Simulation summary

TaMoAs$_{2}$ (Imm2), +2% biaxial strain in the (100) plane | PBEsol | electron-phonon mass enhancement parameter λ 0.312 | electron mean free path (EMFP) at 300 K 7.040 nm
ScAuGe (P63mc), -0.5% uniaxial strain along [11-20] | PBEsol (remark: doubtful) | electron-phonon mass enhancement parameter λ 0.297 | electron mean free path (EMFP) at 300 K 53.00 nm